Calculated properties

At the PET-MAD-S 1.6 (machine-learned potential) level, Hf4TeSe3 in Cc, monoclinic (Cc atomic arrangement with 50% mixed pairs) shows a G_Hill of 56.48 GPa, a polycrystalline Young's modulus (Hill) of 146.3 GPa, a frequency of the highest optical mode at Γ in the computed cell of 219.5 cm⁻¹, a ΔE relative to the C2 configuration of -3.964 meV per atom, a Poisson's ratio νH in the Hill approximation of 0.295 and a longitudinal sound speed in the polycrystalline material of 4.207 km s⁻¹.

At the SevenNet-l3i5 (machine-learned potential) level, V11Mo in Immm shows a G_Hill of 48.29 GPa, a polycrystalline Young's modulus (Hill) of 133.2 GPa, a Poisson's ratio νH in the Hill approximation of 0.379, a longitudinal sound speed in the polycrystalline material of 6.102 km s⁻¹, a transverse wave speed cT in a polycrystalline solid of 2.694 km s⁻¹ and a ΘD (elastic) of 378.8 K.